DFT results

compound & space group & system & method & result \\
\hline
rhombohedral Co3Ga2Al2(0001) surface & #166 & 12.8 Å film & PBEsol & mean NN distance 2.411 angstrom; film thickness (nucleus to nucleus) 11.24 angstrom; shortest interatomic distance d_min 2.390 angstrom \\
monoclinic AgGe2As3(010) surface & #9 & 6.1 Å film & HSE06 & calculated Eg 0.00 eV \\
orthorhombic SrPd2Al(010) surface & #59 & 3.4 Å film & r2SCAN & vacuum work function 4.14 eV \\
tetragonal Rh5Al & #123 & - & HSE06 & density of states within about 0.2 eV of the Fermi energy 0.692 states/eV per atom \\
trigonal ordered AlAs0.125Sb0.875 & #156 & - & DD-r2SCANH & calculated width of the largest electronic gap close to EF 1.107 eV; calculated energy separation between the highest filled and lowest empty states 1.107 eV \\
rhombohedral TaS2 & #166 & W-for-Ta substitution (WTa), 1 in 8 & r2SCAN+rVV10 & ΔE_sub 1.87 eV \\
TaPt2 & Immm & - & PBEsol & K0 284 GPa \\
monoclinic Y2Nb3C4 & #12 & - & r2SCAN & heat of formation -0.68 eV/atom \\